Calculated properties

Crystal  Symmetry  Functional  Calculated minimum vertical band gap [eV]
Fr3KBr4 (francium potassium bromide)  Cmmm, orthorhombic  DD-r2SCANH  6.739